Tl3Er3PaS8 (R-3m, rhombohedral) by r²SCAN+rVV10 => formation energy per atom -1.75 eV/atom
Bi3SbS6 (P21/m, monoclinic) by r²SCAN+rVV10 => bulk modulus B0 34 GPa
Tl2Ag2HfSe4 (C2/m) by HSE06 => computed band gap 1.04 eV
Y6BiAs2Se3 (C2/m, monoclinic) by r²SCAN+rVV10 => bulk modulus B0 78 GPa
Ca2MnAsO6 (P21/m, monoclinic) by r²SCAN+U => formation energy relative to the convex hull 95 meV/atom, crystal density 4.71 g/cm3
La3CoGa3Ge2 (P-62m, hexagonal) by r2SCAN => absorptive part ε2 of the interband dielectric function averaged from 800 to 2500 nm 21
C6H16N4O6 (P21/c, monoclinic) by r²SCAN+rVV10 => N 2p electron count per atom (filled states) 2.7, mean energy of the filled nitrogen 2p states measured from the valence band edge -7.38 eV
BiFe2InO6 (R3, rhombohedral) by r²SCAN+U shifted to the HSE06 gap => refractive index extrapolated to infinite wavelength 2.38, electronic contribution to the dielectric constant 5.68, RI at 589 nm 2.53, birefringence Δn at long wavelengths 0.101, Δn at 589 nm 0.130, νd 11